Calculations on the reaction AsH3(g) → AsH2* + H* (dissociative adsorption; AsH2 goes to the Ga atom and H to the As atom) at a threefold atom at the trench's edge and the dimer atom that it bears (bare Ga and bare As) on clean β2(2×4)-reconstructed GaAs(001) (2.55 nm² cell) with r2SCAN+rVV10 (remark: not checked against measurements) yield an E_ads of the unreacted molecule (negative = bound) of -0.68 eV and a reaction energy relative to the separated reactants of -0.96 eV.

Calculations on the reaction Si-N + H2 → Si-H + H-N of one molecule with one Si-N bond in Si2N2O with an amorphous structure (at one 1.75 Å bond picked as typical, with the attacked Si bonded to 1 O and 3 N, and the leaving N to 3 Si at angles of 119° and 132° to the bond) with PBE0-D3(BJ) on r2SCAN+rVV10 geometries (remark: a learned potential made the glass; the highest of 2 saddles) yield a calculated E_LUMO − E_HOMO at Γ for the TS cell of 5.41 eV.

With r2SCAN+rVV10, we obtain for a Xe atom (bonded to W of the surface) of reacted XeF2 (split into Xe (on W) and 2 × F (on W)) on bare W(110) surface (coverage 0.88 per nm²) (remark: other products may be lower) an interatomic distance of the Xe-W bond (adsorbate to substrate) of 3.39 Å and a height above the topmost non-hydrogen atom of the adsorbate-free surface of 3.4 Å.

Calculations on an In atom (neighbours O at 2.09, 2.10, 2.13, 2.21 and 2.21 Å; nearest metal In at 3.24 Å; 2.32 Å from the defect) at an O vacancy (charge +1; the missing O was bonded to 3 In and 1 Ga; nearest metals Ga at 1.8 Å, In at 2.3 Å, In at 2.4 Å, In at 3.2 Å and In at 3.7 Å) in amorphous indium gallium oxide with an atomic In:Ga ratio of 3:1 with DFT-r2SCAN (remark: not checked against measurements; a learned potential made the glass; it may ionize in a larger cell; this method's Ga and In couplings were 30 to 70% too small in two measured radicals; the isotropic part lacks core polarization; this form is never the stable one in HSE06) yield a ¹¹⁵In Fermi contact hyperfine coupling of 158 MHz, a ¹¹⁵In HFCC (smallest-magnitude principal component) of 148 MHz, a principal hyperfine parameter A_ii of ¹¹⁵In (second largest in magnitude) of 150 MHz and a strongest principal hyperfine coupling to the indium-115 nucleus of 176 MHz.

Calculations on SiClOCH(CH2N(CH3)2)(CH3)* → SiOCH(CH2N(CH3)2)(CH3)* + Cl* on the Ni/Si-terminated NiSi(111) surface with r2SCAN+rVV10//rev-vdW-DF2 (remark: not checked against measurements) yield a reaction energy relative to isolated adsorbed species, without coadsorbate interactions of -0.92 eV.

Calculations on the reaction 7/3 IrAl(s) + IrCl(CO)3(g) → Al2O3(s) + 1/3 AlCl3(s) + 10/3 Ir(s) + 3 C(s) with optB88-vdW//rev-vdW-DF2 (remark: this method missed its lab check, putting depositions too far uphill) yield a ΔE_rxn (electronic) of -9.68 eV, a thermodynamic driving force as ΔG of reaction at 200 °C, each gas at 1 bar of -8.01 eV, a thermodynamic driving force as ΔG of reaction at 300 °C, each gas at 1 bar of -7.68 eV and a thermodynamic driving force as ΔG of reaction at 400 °C, each gas at 1 bar of -7.35 eV.

With scalar-relativistic MP2, we obtain for a neutral Be atom interacting with a neutral Hg atom in vacuum (lowest electronic state found, head-on collision, by centre-of-mass energy) (remark: not checked against measurements) a classical turning point at 1 eV of 1.979 Å, a classical turning point at 3 eV of 1.711 Å, a classical turning point at 10 eV of 1.399 Å, a classical turning point at 30 eV of 1.114 Å, a classical turning point at 100 eV of 0.838 Å and a classical turning point at 300 eV of 0.608 Å.

Calculations on the gas-phase reaction ZnMe(CH2tBu) → ZnMe + CH2tBu with a collision-limit estimate on PBE0-D3(BJ) (remark: not checked against measurements) yield a log10 of the upper-bound first-order rate constant (s⁻¹) in the high-pressure limit at 200 °C of -12.0, a log10 of the upper-bound first-order rate constant (s⁻¹) in the high-pressure limit at 300 °C of -6.6 and a log10 of the upper-bound first-order rate constant (s⁻¹) in the high-pressure limit at 400 °C of -2.7.

Calculations on the gas-phase ion-pair formation e⁻ + Mo(NtBu)F → Mo(NtBu)⁺ + F⁻ + e⁻ with r2SCAN-D4//ωB97X-D3(BJ) (remark: not checked against measurements) yield a minimum energy thermochemically required for the reaction at 0 K of 8.90 eV.

Calculations on a pair made of an interstitial F atom and an interstitial H atom (F_i–H_i) in zincblende SiGe (an ordered alloy, charge 0, C3v symmetry, local vibrational mode: the 5th highest of 5, in a phonon gap) with DFT-r2SCAN yield a kinetic energy distribution (KED) fraction for one silicon atom 1.70 Å from the defect's fluorine of 0.40, a KE(defect F)/KE(mode) of 0.25, a kinetic energy distribution (KED) fraction for one germanium atom 1.58 Å from the defect's hydrogen of 0.15 and an angle between ⟨111⟩ and the displacement of the defect F atom of 0 °.

With ωB97M-V/SMD//B3LYP-D4, we obtain for the aqueous cleavage of the Sn-O bond of Sn(OH)3-OSn(OH)3 (a cluster model of SnO2) by F⁻ (6 further explicit waters, etchant at 1 mol/L, a path on which the metal first binds the new group) (remark: this method missed its lab check; no saddle was found, so a constrained structure stands in for it; includes the metal's uptake of water; the metal may hold too few waters; forms with a further bridge, which can be much lower, were left out) a TS3 free energy vs. free reactants (Sn-O bond rupture, 25 °C) of -58.5 kJ mol⁻¹.

Calculations on the reaction 3 Rh(C2H4)2Cp(g) + 8 SiH2I2(g) → Rh3Si4(s) + 3 CpH(g) + 4 SiI4(g) + 6 C2H4(g) + 13/2 H2(g) with CCSD(T) with measured sublimation enthalpies and rev-vdW-DF2's formation energy of the solid yield a heat of reaction at 298 K (ΔH) of -5.29 eV.